1. magnesium orthogermanate in Imma, +2% uniaxial strain along [001]: HSE06 longest distance from Mg to its first shell of neighbours 2.164 Å, mean transverse strain -0.492 %
2. MgAl2O4 in Cmcm, +0.5% uniaxial strain along [001]: r²SCAN longest distance from Mg to its first shell of neighbours 2.200 Å, mean transverse strain -0.104 %
3. wurtzite-derived Mg2PN3, -1% biaxial strain in the (100) plane: r²SCAN longest distance from Mg to its first shell of neighbours 2.136 Å, strain normal to the (100) plane 0.704 %
4. Co2RhNi3Mg6 in Immm, +1% biaxial strain in the (001) plane: r²SCAN longest distance from Mg to its first shell of neighbours 2.650 Å, strain normal to the (001) plane -0.608 %
5. MgB2SeS3 in Cm, +1.5% biaxial strain in the (100) plane: HSE06 longest distance from Mg to its first shell of neighbours 2.669 Å, strain normal to the (100) plane -0.535 %
6. Mg3ZnO4 in Pmmm, -3% uniaxial strain along [010]: r²SCAN longest distance from Mg to its first shell of neighbours 2.132 Å, mean transverse strain 0.894 %
7. MgCd2Te3 in Cmc2_1, -1.5% uniaxial strain along [001]: r²SCAN longest distance from Mg to its first shell of neighbours 2.794 Å, mean transverse strain 0.445 %
8. Mg4Pt3AuGa2 in C2, +2% biaxial strain in the (001) plane: r²SCAN longest distance from Mg to its first shell of neighbours 3.340 Å, strain normal to the (001) plane -1.842 %